Calculated properties

Compound & Symmetry & System & expt. & Theory & Remark & Calculated VBM–CBM gap [eV] \\
\hline
L12 Fe3Ga & Pm-3m, #221 & -1.5% strain applied along the [111] axis & - & HSE06 & - & 0.0 \\
TiAs2O6F2 & P-3m1 & - & - & GW (G₀W₀@r2SCAN) & - & 4.8 \\
orthorhombic barium strontium rhodium hydride BaSrRhH5 & Imm2, #44 & -1.2% strain applied along the [100] axis & - & HSE06 & doubtful: the k-points may have missed a band edge, or a crossing of bands & 1.0 \\
hexagonal zirconium selenide ZrSe2 & P63mc, #186 & - & ZrSe2 (1T, P-3m1): band gap = 1.1 eV & HSE06+D3(BJ) & - & 0.8 \\